(101) surface of α-cristobalite SiO₂ with 4.9 NH₂ groups per nm², band of the free N-H stretch of weakly hydrogen-bonded NH2 bonded to Hf and Si (one mode per cell) at the reacting site after the step N-H* + Hf(NEtMe)4 → N-Hf(NEtMe)3* + HNEtMe, lateral cell size 1.6 nm²
functional: r2SCAN+rVV10
remark: one of several forms of this termination; the product may have lower forms
avg. bond length (stretching bonds): 1.020 Å
Cartesian force constant of the bonded pair projected onto the bond axis: 38.6 eV/Å²

hydroxylated α-Al2O3(0001), with 15.3 bridging OH per nm², band of the Al-O stretch of OH bonded to two Al (mixed with the bend of OH bonded to two Al; 2 modes per cell) at the reacting site after the step O-H* + O-MoF5* → (O)2MoF4* + HF (earlier: MoF6 binds at O-H and loses F as HF), 1.4 nm² cell
functional: r2SCAN+rVV10
remark: the product may have lower forms
avg. bond length (stretching bonds): 1.796 Å
Cartesian force constant of the bonded pair projected onto the bond axis: 12.4 eV/Å²

β-Si₃N₄(0001) functionalized with NH₂ at 6.0/nm² and NH at 6.0/nm², band of the antisymmetric Mo-C stretch of C bonded to Mo and O (mixed with the skeletal bend at C bonded to Mo and O; 2 modes per cell) at the reacting site after the step Mo(CO)6 → Mo(CO)5* + CO, lateral cell size 1.5 nm²
functional: r2SCAN+rVV10
remark: the product may have lower forms
avg. bond length (stretching bonds): 2.037 Å
Cartesian force constant of the bonded pair projected onto the bond axis: 4.7 eV/Å²
relative weight of the specified vibration in the band: 64 %

otherwise H-covered Si(001)-2×1, band of the Si-Cl stretch of Cl bonded to Si (mixed with the motion of the slab's own bonds; 2 modes per cell) at the reacting site after the step SiH2Cl2(g) → SiH2Cl* + Cl* (at the two atoms of one dimer (bare Si and bare Si)), 2.4 nm² cell
functional: r2SCAN+rVV10
remark: the product may have lower forms
avg. bond length (stretching bonds): 2.072 Å
Cartesian force constant of the bonded pair projected onto the bond axis: 13.8 eV/Å²
relative weight of the specified vibration in the band: 73 %

clean Si0.25Ge0.75(001)-2×1, band of the Si-H stretch of SiH3 bonded to Si (the higher in wavenumber of 2 such; one mode per cell) at the reacting site after the step Si2H6(g) → Si2H5* + H* (at the two atoms of one dimer (bare Si and bare Si)), lateral cell size 2.5 nm²
functional: GGA-PBEsol
remark: the product may have lower forms
avg. bond length (stretching bonds): 1.500 Å

fluorinated wurtzite ZnO(10-10), with 11.9 F per nm², band of the antisymmetric Zn-O stretch of O bonded to four Zn (mixed with the skeletal bend at Zn bonded to two F and two O; skeletal bend at Zn bonded to F and three O; 8 modes per cell), lateral cell size 1.3 nm²
functional: r2SCAN+rVV10
avg. bond length (stretching bonds): 1.954 Å
Cartesian force constant of the bonded pair projected onto the bond axis: 6.7 eV/Å²
relative weight of the specified vibration in the band: 56 %

hydroxylated monoclinic HfO2(-111), with 2.3 terminal OH and 2.3 bridging OH per nm², band of the antisymmetric Hf-O stretch of O bonded to three Hf (mixed with the skeletal bend at Hf bonded to Cl and six O; one mode per cell) at the reacting site after the step O-H* + HfCl4 → O-HfCl3* + HCl, 1.3 nm² cell
functional: r2SCAN+rVV10
remark: the product may have lower forms
avg. bond length (stretching bonds): 2.020 Å
Cartesian force constant of the bonded pair projected onto the bond axis: 9.9 eV/Å²
relative weight of the specified vibration in the band: 40 %

Cu(111) (clean), band of the C-C stretch of CH3 bonded to C (mixed with the rock of CH3 bonded to C; skeletal bend at S bonded to C and two Cu; one mode per cell) at the reacting site after the step EtSH → SEt* + H* (EtSH dissociates at a bond to H), lateral cell size 0.9 nm²
functional: GGA-PBEsol
remark: the product may have lower forms
avg. bond length (stretching bonds): 1.509 Å